First-principles data

CrPSe₃S (C2/m, monoclinic), at 600 K by r²SCAN+rVV10 → median speed (heat carriers along the worst direction) 1.3 km/s, median lifetime (heat carriers along the worst direction) 20 ps